half-Heusler HfRhBi by B3PW91 → computed energy band gap 1.13 eV
tetragonal La4SnSeS2 (space group I-4m2) by PBEsol → heat of formation -1.79 eV/atom
orthorhombic CuAu5 (space group Cmmm) by LDA (remark: doubtful: it includes the strain energy of another functional's geometry) → heat of formation 0.01 eV/atom
tetragonal Fe8Co2SnSi (space group I4/mmm) by HSEsol → computed energy band gap 0.00 eV